crystal & symmetry & system & method & remark & result \\
\hline
SiGe (F-43m) with B on 1.56% of the Ge sites (3.7×10²⁰ cm⁻³) & - & ordered alloy, periodic array of neutral dopants, at the undoped r2SCAN lattice, no spin-orbit coupling & TASK on r2SCAN geometries & not checked against measurements & number of free holes per dopant 1 \\
bare siloxane-terminated α-quartz SiO$_2$(0001) & - & reaction H2S → SH* + H* (dissociative adsorption), slab area 1.44 nm² per cell & HSE06-D3(BJ)//r2SCAN+rVV10 with a ωB97M-V cluster correction & not checked against measurements & adsorption energy before reaction (negative if bound) -0.21 eV \\
HfO$_2$ glass & - & reaction Hf-O + HCl → Hf-Cl + H-O of one molecule with one Hf-O bond, one typical site with d(Hf–O) = 2.12 Å, CN(attacked Hf) = 6 O, CN(leaving O) = 4 Hf, ∠Hf–O–Hf = 89°, 102° and 137° to this bond & PBE0-D3(BJ) on r2SCAN+rVV10 geometries & the same calculation in r2SCAN+rVV10 missed its lab check on reaction energies; a learned potential made the glass; other bonds change too; the search is unsure in glasses with a metal; the molecule falls apart with no barrier & reaction energy (from the free gas and the empty glass, negative if favourable) 1.51 eV \\
hydroxylated anatase TiO2(001), with 4.7 terminal OH per nm² & - & C atom (in C4H12N, which has no bond to the surface; bonded to 2 H, N and C) of reacted BuNH2 (turned into C4H12N (with H from the slab, with no bond to the surface)), coverage 0.78 per nm² & r2SCAN on r2SCAN+rVV10 geometries & the real surface's full reconstruction is left out; other products may be lower & Bader charge of C (ground state) 0.30 e; Bader charge of C (with the core hole, counting its charge) -0.74 e; adsorbate's gain of Bader electrons with the core hole (which overstates the charge transfer) 0.09 \\
SiO$_2$/4H-SiC (polar faces) & - & Si atom (bonded to 4 C at 1.70 to 1.90 Å; bonded to the added C; 4.0 Å into the 4H-SiC from the interface at the C face (000-1) of 4H-SiC) at interstitial C (charge -2; 5.9 Å into the 4H-SiC from the interface at the C face (000-1) of 4H-SiC) in a stack & r2SCAN ΔSCF on HSE06 geometries & atoms' shifts narrowly missed their lab check; one small model of the interface; includes a wider rearrangement of the stack; atoms move off their sites; the frozen core made Si's shifts 12% too large in test molecules & core-level Si 2p binding-energy shift (relative to the mean line inside the 4H-SiC without the defect) -1.88 eV \\
gas-phase dissociation GeH3(NHtBu)⁺ → GeH2(NHtBu) + H⁺ & - & - & ωB97M-V//ωB97X-D3(BJ) & not checked against measurements & dissociation energy at 0 K 8.84 eV \\
P21/c monoclinic phase of Hf$_{0.5}$Zr$_{0.5}$O$_2$ with Al dopants on 6.25% of cation sites and W co-dopants on 3.12% & - & zero stress, one Zr$_{15}$Hf$_{14}$Al$_2$WO$_{64}$ special quasirandom structure (SQS) & GGA-PBEsol & not checked against measurements & calculated band gap (counting any defect levels) 2.46 eV \\
hydrogenated amorphous silicon nitride (SiN:H) with 20% H (modelled as Si44N62H26) & - & reaction Si-N + HF → Si-F + H-N of one molecule with one Si-N bond, at one 1.86 Å bond picked for a low product, with the attacked Si bonded to 4 N, and the leaving N to 3 Si at angles of 120° and 128° to the bond & r2SCAN+rVV10 & the glass is a bond-switching model & zero-point correction to the energy of the molecule beside the bond before it reacts (relative to the free gas and the empty glass) 0.09 eV; zero-point correction to the transition-state energy (relative to the free gas and the empty glass) 0.03 eV; zero-point correction to the reaction energy (from the free gas and the empty glass) 0.16 eV \\
La at Hf's lattice site in an m-HfO$_2$(010) stack between Mo(110) electrodes & - & interface 1, m-HfO$_2$ side, 10.4 Å from the electrode's surface plane, site bonded to 7 O, 9.4×10¹³ /cm² & LAK & one site in one model & charge state at the electrode's Fermi level -1 e; number of Bader electrons that the electrode gains from the defect -0.27; Bader charge of the La atom 2.17 e \\
W_Se in free-standing monolayer 2H-WSe$_2$ under 2% biaxial tensile strain & - & - & r2SCAN+rVV10 & - & most stable charge with Fermi level in mid gap 0.00 e \\
gaseous TiCpH3⁻ & - & doublet, anion of: (cyclopentadienyl)trihydridotitanium & ωB97X-D3(BJ) & - & Hirshfeld charge on the Ti atom 0.06 e; Hirshfeld charge on the cyclopentadienyl ligand -0.33 e; least positive Hirshfeld charge on one lone H on the central Ti -0.26 e; most positive Hirshfeld charge on one lone H on the central Ti -0.23 e; Hirshfeld spin population on the Ti atom 0.91; Hirshfeld spin population on the cyclopentadienyl ligand 0.08 \\
diruthenium phosphide & Pnma, No. 62 & - & r2SCAN+rVV10//rev-vdW-DF2 & not checked against measurements; has imaginary modes & harmonic free energy of formation at 200 °C (from solid Ru and black phosphorus) -0.456 eV/atom; harmonic free energy of formation at 300 °C (from solid Ru and black phosphorus) -0.457 eV/atom; harmonic free energy of formation at 400 °C (from solid Ru and black phosphorus) -0.459 eV/atom \\